First-principles data

With BEEF-vdW, we obtain for Ta3W2CN4 [P3m1] a volume of 10.8 Å³ per atom.
Calculations on the zinc gold gallium selenide Zn$_{2}$AuGaSe$_{4}$ [#38] with DFT-r2SCAN yield a volume of 24.1 Å³ per atom.
With DFT-HSE06, we obtain for the molybdenum chromium antimonide MoCrSb$_{4}$ [#8] (under biaxial strain of +1.2% in the (001) plane) a magnetic moment of 0.00 μB per atom.
Calculations on Mg8Pt4Pd2LiZn [P2/m] with BEEF-vdW yield a formation energy of -0.69 eV per atom.
With WC, we obtain for the magnesium manganese selenide MgMnSe$_{2}$ [#123] (remark: not the ground state) a density of states within about 0.4 eV of the Fermi level of 0.258 states/eV per atom, a spin polarisation near the Fermi level of 1.33 % and a largest spin moment on one atom of 4.173 μB.
With OFR2, we obtain for monoclinic CuTaTe2 [P2_1/m] a density of states within about 0.2 eV of the Fermi level of 0.302 states/eV per atom.
With DFT-PBEsol, we obtain for a 2D sheet of PuBr$_{3}$ (plutonium tribromide) a mean distance to the nearest neighbour of 2.900 Å, a height between the outermost atoms of 4.402 Å, a lattice constant a of 3.952 Å, a lattice constant b of 8.974 Å and a mean distance from the Br site to its first shell of neighbours of 3.023 Å.
Calculations on baddeleyite-type titanium dioxide (uniaxial strain ε = +2% along [010]) with mBEEF yield an electron effective mass of 1.83 electron masses. When unstrained TiO2 (anatase, I41/amd) is measured, the electron mass is 1 m_e (single crystal).
Calculations on InMnVF6 [P312] (-1.2% uniaxial strain along [11-20]) with DFT-HSE06 yield a magnetic moment of 0.78 μB per atom.
With GAM, we obtain for In2SnS [I-42d] (+3% biaxial strain in the (001) plane) a volume of 35.6 Å³ per atom.
Calculations on MgSnS3 [R-3] with DFT (LDA) yield a theoretical smallest direct gap of 1.290 eV.
Calculations on NbMo$_{7}$ intermetallic [#123] (+1.2% [100]/[001] shear strain) with DFT-r2SCAN yield a density of states within about 0.2 eV of the Fermi level of 0.508 states/eV per atom, an energy relative to the unstrained cell of 0.716 meV/atom and a shear stress of 1.227 GPa.